Simulation summary

Q: What does r²SCAN+U fit to orders, Monte Carlo give for Ba5Mo2Tc2O15 (P-3m1) (transition: Néel)?
A: The Néel temperature from energy mapping is 233 K.

Task: estimate the r²SCAN+U fit to orders, Monte Carlo result for CoF3 (Cmmm).
Answer: Néel temperature from energy mapping 621 K
Experiment gives CoF3 (perovskite) a Néel temperature of 460 K.

Task: estimate the r²SCAN+U fit to orders, Monte Carlo result for TcNiO3 (R32).
Answer: Néel temperature from energy mapping 524 K

Task: estimate the r²SCAN+U+rVV10 fit to orders, Monte Carlo result for MoVRbF6 (Pmmm).
Answer: Néel temperature from energy mapping 177 K

Task: estimate the r²SCAN+U fit to orders, Monte Carlo result for AgMnCl3 (Pm-3m).
Answer: Néel temperature from energy mapping 148 K

Task: estimate the r²SCAN+U+rVV10 fit to orders, Monte Carlo result for FeCs2Cl5 (P4/mmm) (transition: Néel).
Answer: Néel temperature from energy mapping 100 K

Task: estimate the r²SCAN+U fit to orders, Monte Carlo result for FeLiO2 (I-42d) (transition: Néel).
Answer: Néel temperature from energy mapping 691 K
As measured, FeLiO2 (tetragonal, I41/amd) has a Néel temperature of 315 K (approximate).

Q: What does r²SCAN+U+rVV10 fit to orders, Monte Carlo give for NiO (Fm-3m) (transition: Néel)?
A: The Néel temperature from energy mapping is 337 K.
Experimentally, it has a Néel temperature of 523 K (bulk).

Q: What does r²SCAN+U fit to orders, Monte Carlo give for NiCsI3 (Pm-3m) (transition: Néel)?
A: The Néel temperature from energy mapping is 341 K.

Q: What does r²SCAN+U fit to orders, Monte Carlo give for FeCsO2 (Fd-3m)?
A: The Néel temperature from energy mapping is 946 K.

Q: What does r²SCAN+U fit to orders, Monte Carlo give for TcMnO3 (R3c) (transition: Néel)?
A: The Néel temperature from energy mapping is 439 K.